We ran DFT-PBE on the neutral Ge self-interstitial in PbSi$_2$Ge$_3$ (P3m1) (24-site supercell) and found that its density of states N(E) averaged over approximately E$_F$ ± 0.4 eV is 0.217 states/eV per atom.

We ran DFT-r2SCAN on O substituting for N in delta′-Ti2N (I41/amd) (1 in 10) and found that its density of states N(E) averaged over approximately E$_F$ ± 0.4 eV is 0.468 states/eV per atom.

We ran r²SCAN+D3(BJ)-ATM on TaW$_2$MoS$_8$ (Pmm2) and found that its density of states N(E) averaged over approximately E$_F$ ± 0.4 eV is 0.199 states/eV per atom.

When Ba3SrAg8As8 (I4/mmm) is calculated with DFT-PBE, the density of states N(E) averaged over approximately E$_F$ ± 0.4 eV is 0.340 states/eV per atom and the energy relative to the composition-weighted average of BaAg$_2$As$_2$ and SrAg$_2$As$_2$ in their I4/mmm forms is 1.492 meV atom⁻¹.

When HfTi2C3 (Immm) is calculated with DFT-PBEsol, the density of states N(E) averaged over approximately E$_F$ ± 0.4 eV is 0.162 states/eV per atom, the Drude plasma energy ħω_p averaged over directions is 3.499 eV, the directionally averaged resistivity–mean free path product is 24.86 10⁻¹⁶ Ω m² and the energy relative to the composition-weighted average of TiC and HfC in their Fm$\bar{3}$m forms is 49.15 meV atom⁻¹.

When a neutral Sn-on-Ge antisite (next to 2 Ge and 2 Sn) in SnGe3 (Fmm2) (32-atom cell) is calculated with DFT-PBE, the density of states N(E) averaged over approximately E$_F$ ± 0.4 eV is 0.101 states/eV per atom.

We ran DFT-PBE on a neutral missing Cd atom in Al$_2$Cd (I4/mmm) (27-site supercell) and found that its density of states N(E) averaged over approximately E$_F$ ± 0.4 eV is 0.434 states/eV per atom.

When an Ag-for-Pt substitution in L12 PtNi$_3$ (Pm$\bar{3}$m) (25% Ag-doped) is calculated with vdW-DF-cx, the density of states N(E) averaged over approximately E$_F$ ± 0.4 eV is 1.508 states/eV per atom, the spin polarization ratio near the Fermi energy is -57.57 %, the net spin magnetic moment per cell is 9.041 μ_B and the maximum site-projected spin moment is 0.672 μ_B.

When W$_2$TiMoSi$_8$ (P$\bar{1}$) is calculated with rVV10, the density of states N(E) averaged over approximately E$_F$ ± 0.4 eV is 0.286 states/eV per atom.

When Zn substituting for Au (next to 5 In and 3 Sb) in Au2In3Sb (R3m) (1 in 8) is calculated with DFT-PBE, the density of states N(E) averaged over approximately E$_F$ ± 0.4 eV is 0.351 states/eV per atom.

We ran DFT-PBEsol on a C-for-N substitution (next to 3 Al and 1 In) in InAl$_2$N$_2$P (P3m1) (12.5% C-doped) and found that its density of states N(E) averaged over approximately E$_F$ ± 0.4 eV is 0.090 states/eV per atom.

When Cu3PTe4 (I-42m) is calculated with DFT-PBEsol, the density of states N(E) averaged over approximately E$_F$ ± 0.4 eV is 0.307 states/eV per atom.

We ran r²SCAN+D3(BJ) on monoclinic YTaSe5S (Pm) and found that its density of states N(E) averaged over approximately E$_F$ ± 0.4 eV is 0.205 states/eV per atom and its energy relative to the composition-weighted average of YTaS$_6$ and YTaSe$_6$ in their Pm forms is 13.61 meV atom⁻¹.

When a substitutional W atom in molybdenum (Im$\bar{3}$m) (sublattice concentration 1/32) is calculated with LAK, the density of states N(E) averaged over approximately E$_F$ ± 0.4 eV is 0.564 states/eV per atom.

We ran DFT (LDA) on a N-for-B substitution in AlB2-type yttrium diboride (doped at 1 in 16, biaxially strained by -1% in the (0001) plane) and found that its density of states N(E) averaged over approximately E$_F$ ± 0.4 eV is 0.308 states/eV per atom.

We ran r²SCAN+SOC on the neutral H interstitial in TaNbC$_2$ (R$\bar{3}$m) (28-site supercell) and found that its density of states N(E) averaged over approximately E$_F$ ± 0.4 eV is 0.297 states/eV per atom.

We ran DFT-PBE on W$_4$NbMoC$_6$ (Cm) and found that its density of states N(E) averaged over approximately E$_F$ ± 0.4 eV is 0.291 states/eV per atom.

We ran DFT-r2SCAN on a Ni-for-Co substitution in cobalt ditelluride (Pnnm) (sublattice concentration 1/8) and found that its density of states N(E) averaged over approximately E$_F$ ± 0.4 eV is 0.738 states/eV per atom.

We ran GFN1-xTB (tight binding) on a Cl-for-S substitution (site 3 of 4) in TaMo$_3$S$_8$ (P$\bar{6}$m2) (sublattice concentration 1/24) (remark: doubtful: it relaxed to a cell whose proportions differ from the given one's by over 8%) and found that its density of states N(E) averaged over approximately E$_F$ ± 0.4 eV is 0.330 states/eV per atom.

When a neutral Pt-on-Te antisite in PtSeTe (P3m1) (27-site supercell) is calculated with rev-vdW-DF2, the density of states N(E) averaged over approximately E$_F$ ± 0.4 eV is 0.327 states/eV per atom.

When Cd substituting for Al in Al (Fm-3m) (3.7% Cd) is calculated with DFT-PBEsol (remark: doubtful: the k-mesh, or the interpolation on it, may be too coarse), the density of states N(E) averaged over approximately E$_F$ ± 0.4 eV is 0.401 states/eV per atom.

We ran DFT-PBEsol on a Hf-for-Zr substitution in ZrMoS$_4$ (Pmmn) (sublattice concentration 1/4) and found that its density of states N(E) averaged over approximately E$_F$ ± 0.4 eV is 0.564 states/eV per atom.

We ran DFT-r2SCAN on a Ti-for-Nb substitution in HfNbC$_2$ (R$\bar{3}$m) (sublattice concentration 1/7) and found that its density of states N(E) averaged over approximately E$_F$ ± 0.4 eV is 0.276 states/eV per atom.

When CSi$_7$ (Amm2) is calculated with GFN1-xTB (tight binding), the density of states N(E) averaged over approximately E$_F$ ± 0.4 eV is 0.189 states/eV per atom.

We ran DFT-r2SCAN on Zr$_2$Rh$_4$AlPb (R$\bar{3}$m) and found that its density of states N(E) averaged over approximately E$_F$ ± 0.4 eV is 0.540 states/eV per atom.

We ran DFT-PBE on a Zn-for-In substitution (3-fold site) in In$_2$CTe (R3m) (25% Zn-doped) and found that its density of states N(E) averaged over approximately E$_F$ ± 0.4 eV is 0.260 states/eV per atom.

When a neutral Ta vacancy in α-CTa2 (P-3m1) (27-atom cell) is calculated with DFT-PBEsol, the density of states N(E) averaged over approximately E$_F$ ± 0.4 eV is 0.442 states/eV per atom.

When pyrite-type platinum dibismuthide (Pa$\bar{3}$) is calculated with SCAN, the density of states N(E) averaged over approximately E$_F$ ± 0.4 eV is 0.303 states/eV per atom.

We ran DFT-PBE on HfZrMo$_2$W$_2$ (Imm2) and found that its density of states N(E) averaged over approximately E$_F$ ± 0.4 eV is 0.539 states/eV per atom and its energy relative to the composition-weighted average of HfZrW$_4$ and HfZrMo$_4$ in their F$\bar{4}$3m forms is 2.845 meV atom⁻¹.

We ran DFT-PBE on a neutral vanadium-on-Nb antisite in NbVC (P3m1) (27-site supercell) and found that its density of states N(E) averaged over approximately E$_F$ ± 0.4 eV is 0.625 states/eV per atom.

When a Ga-for-Al substitution in Nb$_2$CuAl (Pmmm) (25% Ga-doped, -0.5% (001) epitaxial strain ({100} in tetragonal indexing)) is calculated with DFT-PBEsol, the density of states N(E) averaged over approximately E$_F$ ± 0.4 eV is 0.641 states/eV per atom.

We ran RPBE on Mo$_3$Ir (P4$_2$/mmc) ((001) biaxial strain, ε$_∥$ = -1.2%) and found that its density of states N(E) averaged over approximately E$_F$ ± 0.4 eV is 1.054 states/eV per atom.